Computed values

Calculations on O3 adsorbed on Ru(10-15) precovered with 5.9 C2H5 per nm² (1.35 nm² cell) with r²SCAN+rVV10//rev-vdW-DF2 (remark: the same calculation in rev-vdW-DF2 missed its lab check on clean surfaces; includes a transfer of charge that depends on the cell, and is probably overstated; an adsorbed state may be short-lived; only a state on top of the layer, and a chemisorbed one may have been missed; it may split as it lands; the layer has a lower arrangement that the search missed; the search may have missed a lower arrangement of the layer) yield an adsorption energy (negative if bound) of -1.08 eV.